DFT results

Au1 I7 Pb1 Sn1 (P1, no. 1)
functional: SG4
Pb2AuI7–Sn2AuI7 mixing energy (P-1 endmembers as reference): 0.136 meV/atom